DFT results

TiZn6 (0001) surface (space group R-3m), 20.7 Å film; hybrid DFT (HSE06); work function: 3.68 eV
ZrTaC, (110) film, about 9 Å thick (on the ordered crystal's own axes); DFT-PBEsol; lattice constant a: 5.559 Å; lattice constant b: 5.961 Å; mean distance to the nearest neighbour: 2.153 Å; height between the outermost atoms: 8.185 Å
Sc2TiZn3 (space group P4/mmm), (110) surface, 9.1 Å film; HSEsol (remark: doubtful: it includes the strain energy of another functional's geometry); surface energy: 1.72 J/m2
BaScCuSe3 (space group Cmcm); WC; calculated widest gap near the Fermi level: 0.614 eV; calculated gap between filled and empty levels: 0.614 eV